Simulation summary

Within MACE-MPA-0 (machine-learned potential), ZrTaSi2 in Pmmm (remark: without LO-TO splitting) is found to have a highest Γ-point phonon frequency of 351 cm^-1.